At the r2SCAN+rVV10 level, HfTaTe in P4/nmm shows a formation energy of -0.52 eV per atom. According to r²SCAN, CrB-type strontium monogermanide has a lowest plasma frequency of any direction of 1.50 eV, a highest plasma frequency of any direction of 3.38 eV, a root-mean-square Fermi velocity of 5.27 10⁵ m/s, a resistivity times mean free path of 41.7 10⁻¹⁶ Ω m², a resistivity times mean free path, along the best axis of 26.0 10⁻¹⁶ Ω m² and a resistivity times mean free path, along the worst axis of 94.3 10⁻¹⁶ Ω m².